First-principles data

Within PBE, La3C2I in P-3m1 is found to have an E_f of -0.53 eV per atom. Within PET-OMat-S+D3(BJ) (machine-learned potential), W2MoS3Se3 in Cm (-1.6% biaxial strain in the (001) plane) is found to have a volume of 18.3 Å^3/atom. Within PBE, ordered SnSe1.25S0.75 in Cm (+1% uniaxial strain along [100]) is found to have an E_strain of 0.465 meV per atom and an applied uniaxial stress (σ > 0 for tension) of 0.552 GPa. Sr3RuMn2O9 in P63/mmc was studied in PBE+U, where its E_f equals -2.39 eV per atom. ordered Mg0.875Zn0.125O in P2/m was studied in rigid-ion Morse (force field), where its volume equals 9.5 Å^3/atom. ordered Zr0.5Ti0.5O2 in P-4m2 was studied in r2SCAN, where its volume equals 10.6 Å^3/atom. HfSiC2 in P63mc was studied in PBE, where its electron effective mass m* equals 0.52 mₑ. AlPtMo3Nb3 in Pmm2 (-2.25% biaxial strain in the (100) plane) was studied in r2SCAN, where its density of electronic states g(E) within roughly 0.2 eV on either side of the Fermi level equals 1.052 states/eV per atom. Within WC, SiGe in P3m1 (+2.4% biaxial strain in the (0001) plane) is found to have a calculated minimum direct band gap of 0.221 eV. Within PBE, MnCoTi2O6 in R3 (remark: not the ground state) is found to have a highest spin moment of any atom of 3.912 Bohr magnetons. Al2PbCGe in P3m1 was studied in PBEsol, where its density of electronic states g(E) within roughly 0.2 eV on either side of the Fermi level equals 0.237 states/eV per atom. WTiO5 in Pmn21 (at 15 GPa) was studied in r2SCAN, where its lattice parameter along the a axis equals 3.707 Å, its lattice constant b equals 3.772 Å, its c equals 12.17 Å, its ρ equals 6.085 g cm⁻³, its mean nearest-neighbour distance equals 1.783 Å and its minimum first-shell coordination distance d_min of Ti equals 1.697 Å. Within r2SCAN+rVV10, SnGeO2 in P4/nmm (-3% biaxial strain in the (001) plane) is found to have a volume of 14.7 Å^3/atom. ordered Sn0.75Ge0.25Se in Pm (+1% biaxial strain in the (001) plane) was studied in GW (G₀W₀@PBE), where its calculated E_gap equals 0.94 eV. Within PET-OMAD-S (machine-learned potential), TaP in I41md (-0.8% uniaxial strain along [100]) is found to have an E_strain of 0.674 meV per atom and an applied uniaxial stress (σ > 0 for tension) of -1.804 GPa. Within PBEsol, Ce2RuAlO6 in P4/mmm is found to have an E_f of -2.58 eV per atom. Sn4C3Ge in P3m1 (+2% uniaxial strain along [1-100]) was studied in rev-vdW-DF2, where its density of electronic states g(E) within roughly 0.2 eV on either side of the Fermi level equals 0.214 states/eV per atom, its E_strain equals 1.626 meV per atom and its applied uniaxial stress (σ > 0 for tension) equals 1.780 GPa. In2Mg3N4 in C2/c was studied in HSE06@PBE, where its calculated E_gap equals 1.11 eV. Within PBE, HfSnO4 in Cmmm (-1% uniaxial strain along [001]) is found to have a lattice parameter along the a axis of 6.873 Å, a lattice constant b of 6.916 Å, a c of 3.190 Å, a ρ of 7.910 g cm⁻³, a mean nearest-neighbour distance of 2.085 Å and a minimum first-shell coordination distance d_min of Hf of 2.079 Å. Within r2SCAN, Heusler Co2MnGa in Fm-3m is found to have a density of electronic states g(E) within roughly 0.2 eV on either side of the Fermi level of 0.596 states/eV per atom, an average Fermi velocity of 2.344 10⁵ m/s, a spin polarization near E_F of 28.88 % and a highest spin moment of any atom of 2.975 Bohr magnetons. As measured, it has an ordered moment of 3 μB (L21, for Mn). Within GFN1-xTB (tight binding), Al3Ga3P5As in P3m1 is found to have a compression modulus of 61 GPa. Within GFN1-xTB (tight binding), In5GaN6 in P3m1 (-2.4% uniaxial strain along [0001]) is found to have a volume of 16.4 Å^3/atom. Within PBE, CaAl2ZrO6 in I-42m is found to have a volume of 10.1 Å^3/atom. Within PBE, ordered Mo0.375W0.625N in P-3m1 (remark: doubtful: the cells may differ in a second way, such as a distortion that only some of them made, so their differences needn't come from the stated change) is found to have a ρ of 13.45 g cm⁻³, a mean nearest-neighbour distance of 2.184 Å, a lattice parameter along the a axis of 5.711 Å and a c of 5.767 Å.